Simulation summary

We ran rev-vdW-DF2//r2SCAN+rVV10 on the reaction Hf(NEtMe)4 → C12H31HfN4* + H* (by C-H scission; Hf(NEtMe)4 = tetrakis(ethylmethylamido)hafnium) at a full inhibitor layer of pyridine (bound by pyridine → pyridine*; 2.5 per nm²), less one molecule per cell, on pristine Ru(0001) (1.57 nm² periodic slab model) (remark: not checked against measurements) and found that its transition-state energy relative to the separated reactants is -0.33 eV, its transition-state energy relative to the adsorbed state is 0.77 eV, its change in transition-state energy on inhibition, inhibited minus uninhibited, most favourable site on each surface is 2.38 eV and its reaction energy with the products still adsorbed, referenced to the separated reactants is -0.79 eV.

When the reaction [C2F3O2]* + Ru(EtCp)2 → EtCp* + [C2F3O2]Ru(EtCp) (Ru(EtCp)2 = bis(ethylcyclopentadienyl)ruthenium) at a full inhibitor layer of CF3COOH (bound by CF3COOH + OH* → C2O2F3* + H2O; 3.4 per nm²), less one molecule per cell, on amorphous SiO2 with 4.1 OH per nm² (1.45 nm² cell) is calculated with rev-vdW-DF2//r2SCAN+rVV10 (remark: not checked against measurements; a higher saddle may lie on the way; from a constrained structure, not a true saddle; one patch of a glass that a learned potential made; the slab has a lower form), the transition-state energy relative to the separated reactants is 1.79 eV and the transition-state energy relative to the adsorbed state is 2.51 eV.

We ran rev-vdW-DF2//r2SCAN+rVV10 on the reaction O-H* + HfCp(NMe2)3 → O-Hf(C5H5)(NMe2)2* + HNMe2 (HfCp(NMe2)3 = (cyclopentadienyl)tris(dimethylamido)hafnium) at a full inhibitor layer of isopropanol (bound by iPrOH + OH* → C3H7O* + H2O; 5.0 per nm²), less one molecule per cell, on OH-terminated amorphous HfO₂ (6.7 OH nm⁻²) (1.19 nm² periodic slab model) (remark: not checked against measurements; from a constrained structure, not a true saddle; one patch of a glass that a learned potential made) and found that its transition-state energy relative to the separated reactants is 3.81 eV, its transition-state energy relative to the adsorbed state is 4.44 eV and its change in transition-state energy on inhibition, inhibited minus uninhibited, most favourable site on each surface is 5.21 eV.

We ran ωB97M-V//r2SCAN+rVV10 on the reaction N-H* + Mo(NtBu)2(NMe2)2 → N-Mo(NtBu)2(NMe2)* + HNMe2 (Mo(NtBu)2(NMe2)2 = bis(tert-butylimido)bis(dimethylamido)molybdenum) at a full inhibitor layer of acetic acid (bound by AcOH + NH2* → C2H3O2* + NH3; 4.3 per nm²), less one molecule per cell, on amorphous Si₃N₄ with surface densities of 4.3 NH₂ and 4.3 NH per nm² (1.16 nm² periodic slab model) (remark: not checked against measurements; an unconfirmed saddle; its edge-sharing tetrahedra may be unusually reactive; one patch of a glass that a learned potential made; the slab has a lower form) and found that its transition-state energy relative to the separated reactants is 0.30 eV, its transition-state energy relative to the adsorbed state is 1.41 eV and its change in transition-state energy on inhibition, inhibited minus uninhibited, most favourable site on each surface is 0.72 eV.